DFT results

## cubic W (No. 229), Al_W-O_i pair, supercell: 108 sites, separation: 1.76 Å, shared host neighbors: none, W neighbors of O: 5
r2SCAN results
shortest oxygen-tungsten distance: 2.00 Å